LAK gives LaRh₃Si₂ (space group #191) (geometry optimized at the r²SCAN level) a vF (Fermi-surface average) of 8.34 ×10⁵ m/s.
r2SCAN + SOC gives ScRuP (space group P-62m) (r2SCAN structure) a vF (Fermi-surface average) of 5.86 ×10⁵ m/s.
DFT (PBEsol) gives HfSn2 (space group P6222) (r2SCAN structure) a vF (Fermi-surface average) of 6.77 ×10⁵ m/s.
r2SCAN + SOC predicts that Cd₃In (space group #221) (geometry optimized at the r²SCAN level) (remark: the lattice has imaginary phonons at 295 K in one or more functionals) has a vF (Fermi-surface average) of 15.7 ×10⁵ m/s.
r2SCAN meta-GGA predicts that B2 CaCd (space group Pm-3m) (r2SCAN structure) has a vF (Fermi-surface average) of 9.07 ×10⁵ m/s.
LAK gives AlB2-type CaGa2 (space group P6/mmm) (r2SCAN structure) (remark: the lattice has imaginary phonons at 295 K in one or more functionals) a vF (Fermi-surface average) of 6.86 ×10⁵ m/s.
r2SCAN + SOC gives LuZn₃ (space group #62) (crystal structure from r2SCAN, cell edges b, a, c in order of increasing length) a vF (Fermi-surface average) of 5.73 ×10⁵ m/s.
HSE06 hybrid DFT predicts that Y₃Cu₄Ge₄ (space group #71) (r2SCAN-relaxed structure, a < b < c) has a vF (Fermi-surface average) of 7.54 ×10⁵ m/s.
DFT (PBEsol) predicts that Ca3Tl5 (space group Cmcm) (r2SCAN structure, axes b < a < c) has a vF (Fermi-surface average) of 5.45 ×10⁵ m/s.
r2SCAN + SOC predicts that ScRe2O6 (space group P21/c) (r2SCAN structure, axes b < c < a) has a vF (Fermi-surface average) of 2.36 ×10⁵ m/s.
HSE06 hybrid DFT gives CaAuIn₂ (space group #63) (relaxed using the r2SCAN functional, a the shortest axis and b the longest) a vF (Fermi-surface average) of 9.76 ×10⁵ m/s.
LAK predicts that LuPtSi (space group #62) (crystal structure from r2SCAN, cell edges b, a, c in order of increasing length) has a vF (Fermi-surface average) of 6.38 ×10⁵ m/s.